Calculated properties

PBE gives TaW₃C₂ (P6₃/mmc) (remark: doubtful: it includes the strain energy of another functional's geometry) a heat of formation of 0.12 eV/atom. LDA predicts that ZrTi₂Ni₂Si₃ (Pm) (remark: doubtful: it includes the strain energy of another functional's geometry) has a heat of formation of -0.54 eV/atom. vdW-DF-C09 predicts that Hf₄Al₂CN (P3̄m1) (remark: doubtful: it includes the strain energy of another functional's geometry) has a heat of formation of -1.04 eV/atom. PBEsol+D3 gives InGaAl2Se6 (Pm) (remark: doubtful: it includes the strain energy of another functional's geometry) a heat of formation of -0.63 eV/atom. PBE gives LuLaRu₆Si₄ (P6/mmm) (remark: doubtful: it includes the strain energy of another functional's geometry) a heat of formation of -0.56 eV/atom. MACE-MPA-0 (machine-learned potential) predicts that GeSiO4 (R-3m) has a heat of formation of -2.30 eV/atom. rev-vdW-DF2 gives Ta₃Ti₂C₅ (C2/m) (remark: doubtful: it includes the strain energy of another functional's geometry) a heat of formation of -0.85 eV/atom. PET-MAD-S 1.6 (machine-learned potential) gives BeZn₂S₂Se (Imm2) a heat of formation of -1.03 eV/atom. PBE predicts that PdAuSn₈ (C222) (remark: doubtful: it includes the strain energy of another functional's geometry) has a heat of formation of -0.14 eV/atom. PBE+U predicts that Cs4Rb2Cr2O7 (P21/c) has a heat of formation of -1.88 eV/atom. SevenNet-0 (machine-learned potential) gives Zr₃Ge₃N₈ (R3̄m) a heat of formation of -0.64 eV/atom. r²SCAN gives Cd4S2SeTe (P4mm) (remark: doubtful: it includes the strain energy of another functional's geometry) a heat of formation of -0.57 eV/atom.